Calculated properties

SCAN+rVV10 gives PtNiMoTa [Pmmm] an energy of formation of -0.43 eV per atom.
DFT-LDA predicts that Na2YLiI5Br [P1] (remark: doubtful: it includes the strain energy of another functional's geometry) has an energy of formation of -1.67 eV per atom.
r²SCAN+rVV10 gives ordered Pd₃AuMg₁.₅Cd₀.₅ [I4mm] an energy of formation of -0.50 eV per atom.
AM05 predicts that Cd3Hg3Se5Te [P3m1] has an energy of formation of -0.38 eV per atom.
BEEF-vdW gives ZnAg₂CdBa [F222] an energy of formation of -0.23 eV per atom.
vdW-DF3-opt2 predicts that Mg2ScZn [F-43m] has an energy of formation of -0.14 eV per atom.
PET-OMAD-S (machine-learned potential) gives hexagonal Pd2Ge [P-62m] an energy of formation of -0.59 eV per atom.
r2SCAN meta-GGA gives ordered ScSe₀.₅Te₀.₅ [R3̄m] an energy of formation of -1.57 eV per atom.